Compound & Symmetry & Method & Remark & Energy of mixing from NbSe2 and NbS2 in the R3m structure [meV/atom] \\
\hline
ordered NbSe$_{1.75}$S$_{0.25}$ & R3m & HSE06+D3(BJ) & doubtful: the cell and its end members may not have kept one structure & -8.611 \\